Simulation summary

gas-phase ion-pair formation e⁻ + MoMeF2 → MoMeF⁺ + F⁻ + e⁻ by r2SCAN-D4//ωB97X-D3(BJ) (remark: not checked against measurements) -> Eth (thermochemical, 0 K) 10.31 eV
electron-induced dipolar dissociation of gaseous CFClBr₂ into Cl⁻ and CFBr₂⁺ by B2GP-PLYP-D3(BJ)//ωB97X-D3(BJ) (remark: not checked against measurements) -> Eth (thermochemical, 0 K) 7.55 eV
dissociative attachment process e + POBr → Br + PO⁻ in the gas phase by CCSD(T)//ωB97X-D3(BJ) (remark: not checked against measurements) -> Eth (thermochemical, 0 K) 1.95 eV
dissociative electron attachment to gas-phase SiH(NH₂) forming NH₂⁻ and SiH by CCSD(T)//ωB97X-D3(BJ) (remark: not checked against measurements) -> Eth (thermochemical, 0 K) 3.77 eV
ZnH⁺ + SH⁻ channel in the electron-impact ion-pair dissociation of gas-phase ZnH(SH) by r2SCAN-D4//ωB97X-D3(BJ) (remark: not checked against measurements) -> Eth (thermochemical, 0 K) 9.50 eV
e + SnH₃I → H + SnH₂I+ + 2e (dissociative ionization, gas phase) by CCSD(T)//ωB97X-D3(BJ) (remark: not checked against measurements) -> Eth (thermochemical, 0 K) 10.64 eV
e + RuO₂I₂ → O + RuOI₂+ + 2e (dissociative ionization, gas phase) by PBE0-D3(BJ)//ωB97X-D3(BJ) (remark: not checked against measurements) -> Eth (thermochemical, 0 K) 12.75 eV
process GaF₂Cl(g) + e⁻ → GaF₂(g) + Cl⁺(g) + 2e⁻ by PBE0-D3(BJ)//ωB97X-D3(BJ) (remark: not checked against measurements) -> Eth (thermochemical, 0 K) 17.02 eV
gas-phase dissociative electron attachment e⁻ + Mo(NtBu)Cl2 → Mo(NtBu)Cl⁻ + Cl by r2SCAN-D4//ωB97X-D3(BJ) (remark: not checked against measurements) -> Eth (thermochemical, 0 K) 3.37 eV
gas-phase dissociative ionization e⁻ + AlMe3(NCMe) → AlMe3 + MeCN⁺ + 2 e⁻, NCMe: acetonitrile by ωB97M-V//ωB97X-D3(BJ) (remark: not checked against measurements) -> Eth (thermochemical, 0 K) 12.57 eV
e + CHF₂CH₂ → F + C₂H₃F+ + 2e (dissociative ionization, gas phase), parent molecule: 2,2-difluoroethyl radical by PBE0-D3(BJ)//ωB97X-D3(BJ) (remark: not checked against measurements) -> Eth (thermochemical, 0 K) 12.42 eV
dissociative attachment process e + CrO₂H₂ → H + CrO₂H⁻ in the gas phase by r2SCAN-D4//ωB97X-D3(BJ) (remark: not checked against measurements; the double hybrid and the other functionals disagree) -> Eth (thermochemical, 0 K) -0.45 eV
the gas-phase dissociative ionization e⁻ + Ti(MeCp)Cl3 → Ti(MeCp)Cl2⁺ + Cl + 2 e⁻ by ωB97M-V//ωB97X-D3(BJ) (remark: not checked against measurements) -> Eth (thermochemical, 0 K) 11.18 eV
the gas-phase dissociative electron attachment e⁻ + PtBr2(CO)2 → PtBr(CO)2⁻ + Br by B2GP-PLYP-D3(BJ)//ωB97X-D3(BJ) (remark: not checked against measurements) -> Eth (thermochemical, 0 K) -0.44 eV
electron-attachment-induced cleavage of vapor-phase SiFCl₂ into neutral SiFCl and the atomic chlorine anion by CCSD(T)//ωB97X-D3(BJ) (remark: not checked against measurements) -> Eth (thermochemical, 0 K) -0.83 eV
e + GeH₂(CO) → H + GeH(CO)+ + 2e (dissociative ionization, gas phase) by PBE0-D3(BJ)//ωB97X-D3(BJ) (remark: not checked against measurements) -> Eth (thermochemical, 0 K) 10.50 eV